Calculated properties

With LDA, we obtain for ScAlGe (space group C2/m) (remark: doubtful: it includes the strain energy of another functional's geometry) an E_form of -0.60 eV atom⁻¹.

Calculations on the (100) surface plane of Fe5Ga (space group No. 65) (7.8 Å film) with HSE12 yield a magnetization M of 2.48 μ_B/atom.

Calculations on Ta2WMoO11 (space group No. 160) with TPSS (remark: doubtful: it includes the strain energy of another functional's geometry) yield an E_form of -2.35 eV atom⁻¹.

With HSE06, we obtain for the (10-10) surface plane of Rh2Au3Zn4 (space group No. 164) (7.4 Å film) (remark: doubtful) an average DOS within approximately ±0.2 eV of the Fermi level of 0.274 states/eV per atom.